HfF4(100) with one added HfF4 unit, reaction HfH3* + F* + SiH4(g) → HfH4* + SiH3F(g) at the added Hf atom (originally bonded to 6 F), 1.52 nm² cell; RPBE//r²SCAN+rVV10 (remark: not checked against measurements); ligand uptake energy (negative = exothermic) -0.56 eV
clean MgO(100) surface, reaction MgCl2* + DME(g) → MgCl2(DME)* (DME = 1,2-dimethoxyethane) at a top Mg atom (originally bonded to 5 O), 1.41 nm² supercell; RPBE//r²SCAN+rVV10 (remark: not checked against measurements; a state may be metastable); ligand uptake energy (negative = exothermic) 0.19 eV